First-principles data

DD-PBE0 on HSE06 geometries gives a tin–nitrogen defect pair (Sn_{Hf}–N_{i}) in monoclinic HfO2 (space group P2_1/c) (charge +2, spin 1/2, about C1 symmetry, nucleus: Sn with 6 O at 2.03 to 2.29 Å, part of the defect, 3.3 Å from the atom with the most spin) (remark: the isotropic part lacks core polarization) an a_iso(¹¹⁹Sn) of -45.1 MHz and a ¹¹⁹Sn dipolar hyperfine coupling T (A∥ = a_iso + 2T) of -5.05 MHz. DD-r2SCAN gives a gallium–sulfur defect pair (Ga_{Ge}–S_{Ge}) in diamond-cubic Ge (space group Fd-3m) (net spin moment: 1 μB for charge 0, 0 μB for charge -1) (remark: it has rearranged away from the named sites; one vibration describes it poorly; from an extrapolated curve; such barriers missed their lab check, and real ones can be far lower) a classical hole capture barrier at charge -1 from the configuration coordinate diagram of 0.01 eV.